Formula  Symmetry  System  Method  Result
BiFeO$_{3}$  P4mm, No. 99  under 1 GPa pressure  rev-vdW-DF2  calculated band gap 0.39 eV
CsKPb2Cl6  P4/mmm  -  DFT (PBEsol)  formation energy -1.49 eV per atom